DFT results

Crystal; Space group; Theory; Formation energy [eV/atom]
gallium thorium oxide (GaThO); R3̄m; GGA-PBEsol; -2.0